Calculated properties

formula	symmetry	system	method	remark	change in the rigid work of separation per F atom (from the pure crystal's) [eV]	peak traction (in rigid separation, estimated at r2SCAN's peak opening) [GPa]	relative change in the peak traction (from the pure crystal's, estimated at r2SCAN's peak opening) [%]
rhodium	Fm-3m	cleavage along a (111) plane decorated with F interstitials, 4.0 F atoms/nm² (1 per 4 primitive surface cells), charge-neutral supercell, cleaved between atomic layers 2.19 Å apart	RPBE on rescaled r2SCAN geometries	not checked against measurements; may be of another magnetic state	-3.67	13.3	-55.3